First-principles data

We ran r2SCAN on N1 O1 S2 Y3 (space group C2/m, no. 12) and found that its number of electrons in occupied 4d states per Y atom is 1.6, its mean energy of the filled yttrium 4d states measured from the valence band edge is -2.82 eV, its number of electrons in occupied 2p states per O atom is 4.9, its mean energy of the filled oxygen 2p states measured from the valence band edge is -2.83 eV, its number of electrons in occupied 2p states per N atom is 4.1 and its mean energy of the filled nitrogen 2p states measured from the valence band edge is -0.89 eV. We ran r2SCAN on Au2 Ba1 Ga5 (space group Immm, no. 71) and found that its number of electrons in occupied 4p states per Ga atom is 2.2 and its Ga 4p-band center vs. EF (occupied states) is -3.75 eV.